Calculations on ZnO (P63mc) with Sb on 1.39% of the Zn sites (5.9×10²⁰ cm⁻³) (periodic array of neutral dopants, at the undoped r2SCAN lattice, site symmetry 3m, no spin-orbit coupling) with TASK on r2SCAN geometries (remark: not checked against measurements; another form is close in energy, and other methods may prefer it) yield a mean energy of the Sb p level in the conduction band (above the valence band edge) of 4.19 eV, a bottom of the Sb p level in the conduction band (above the valence band edge) of 4.00 eV, a top of the Sb p level in the conduction band (above the valence band edge) of 4.49 eV, a filling of the Sb p level in the conduction band of 0.0 % and a share on Sb of the Sb p level in the conduction band of 35 %.
With LAK on r2SCAN geometries, we obtain for R3m-phase InGaZnO₄ doped on the In site at Sb/(Sb + In) = 25 at.% (3.1×10²¹ Sb atoms/cm³) (crystal with Ga and Zn in separate layers, periodic array of neutral dopants, at the undoped r2SCAN lattice, no spin-orbit coupling) (remark: not checked against measurements) a mean energy of the Sb p level in the conduction band (above the valence band edge) of 5.67 eV, a bottom of the Sb p level in the conduction band (above the valence band edge) of 4.52 eV, a top of the Sb p level in the conduction band (above the valence band edge) of 6.59 eV, a filling of the Sb p level in the conduction band of 0.0 % and a share on Sb of the Sb p level in the conduction band of 36 %.
With r2SCAN, we obtain for InGaZnO4 (R3m) with Sb on 11.1% of the Ga sites (1.4×10²¹ cm⁻³) (crystal with Ga and Zn in separate layers, periodic array of neutral dopants, at the undoped r2SCAN lattice, no spin-orbit coupling) (remark: not checked against measurements) a mean energy of the Sb p level in the conduction band (above the valence band edge) of 4.54 eV, a bottom of the Sb p level in the conduction band (above the valence band edge) of 4.34 eV, a top of the Sb p level in the conduction band (above the valence band edge) of 5.14 eV, a filling of the Sb p level in the conduction band of 0.0 % and a share on Sb of the Sb p level in the conduction band of 34 %.
With HSE06 on r2SCAN geometries, we obtain for hexagonal ZnO (P63mc) with Sb substituting for 6.25% of the Zn atoms (2.6×10²¹ cm⁻³) (periodic array of neutral dopants, at the undoped r2SCAN lattice, site symmetry 1, no spin-orbit coupling) (remark: not checked against measurements; another form is close in energy, and other methods may prefer it; its carriers are neither clearly free nor bound) a mean energy of the Sb p level in the conduction band (above the valence band edge) of 5.28 eV, a bottom of the Sb p level in the conduction band (above the valence band edge) of 5.07 eV, a top of the Sb p level in the conduction band (above the valence band edge) of 5.69 eV, a filling of the Sb p level in the conduction band of 0.0 % and a share on Sb of the Sb p level in the conduction band of 37 %.
Calculations on β-Ga₂O₃ (C2/m) with substitutional Sb_Ga at a concentration of 3.2×10²¹ cm⁻³ (8.33% of Ga sites) (periodic array of neutral dopants, site beside 6 O, at the undoped r2SCAN lattice, site symmetry m, no spin-orbit coupling) with TASK on r2SCAN geometries (remark: not checked against measurements) yield a mean energy of the Sb p level in the conduction band (above the valence band edge) of 7.45 eV, a bottom of the Sb p level in the conduction band (above the valence band edge) of 6.39 eV, a top of the Sb p level in the conduction band (above the valence band edge) of 9.11 eV, a filling of the Sb p level in the conduction band of 0.0 % and a share on Sb of the Sb p level in the conduction band of 33 %.
Calculations on R3m-phase InGaZnO₄ doped on the Zn site at Sb/(Sb + Zn) = 25 at.% (3.1×10²¹ Sb atoms/cm³) (crystal with Ga and Zn in separate layers, periodic array of neutral dopants, at the undoped r2SCAN lattice, site symmetry m, no spin-orbit coupling) with r2SCAN (remark: not checked against measurements; its carriers are neither clearly free nor bound; the valence band edge is ill-defined) yield a mean energy of the Sb p level in the conduction band (above the valence band edge) of 4.93 eV, a bottom of the Sb p level in the conduction band (above the valence band edge) of 4.33 eV, a top of the Sb p level in the conduction band (above the valence band edge) of 5.44 eV, a filling of the Sb p level in the conduction band of 0.0 % and a share on Sb of the Sb p level in the conduction band of 36 %.